* the aqueous half-reaction [TiF4(H2O)2] + e⁻ ⇌ [TiF4(H2O)2]⁻: PBE0-D3(BJ)/SMD//B3LYP-D4 with 12 explicit outer waters (remark: the method's mean absolute error on like measurements is 0.19 V) standard electrode potential relative to the standard hydrogen electrode (SHE) -0.15 V
* the aqueous half-reaction [WOF(OH)3]⁻ + H2O + e⁻ ⇌ [WF(OH)5]²⁻: r²SCAN-D4/SMD//B3LYP-D4 with 12 explicit outer waters (remark: the method's mean absolute error on like measurements is 0.30 V) standard electrode potential relative to the standard hydrogen electrode (SHE) -1.53 V
* aqueous half-reaction [Ce(SO4)(H2O)7]²⁺ + e⁻ ⇌ [Ce(SO4)(H2O)7]⁺, ligand, in any protonation state: sulfate: PBE0-D3(BJ)/SMD//B3LYP-D4 with 12 explicit outer waters (remark: the method's mean absolute error on like measurements is 0.19 V) standard electrode potential relative to the standard hydrogen electrode (SHE) 2.11 V